1. Pb₆Sn₂Se₇Te (Pm), neutral tin-on-lead antisite (site 3 of 6), 32-site supercell, all Δμ = 0 relative to the elemental phases: MACE-MPA-0 (machine-learned potential) formation energy E_f 0.2 eV
2. Mg₂Cd₃S₃Te₂ (Cm), neutral missing sulfur atom (site 1 of 3), 30-site supercell, all Δμ = 0 relative to the elemental phases: r2SCAN+SOC (remark: doubtful: it includes the strain energy of another functional's geometry) formation energy E_f 4.8 eV
3. W₃MoSi₈ (Cmmm), neutral oxygen interstitial, 24-site supercell, all Δμ = 0 relative to the elemental phases: r²SCAN formation energy E_f 1.6 eV
4. Fe₃Co₄Pt (I4/mmm), neutral iron-on-platinum antisite, 32-site supercell, all Δμ = 0 relative to the elemental phases: r²SCAN formation energy E_f -0.2 eV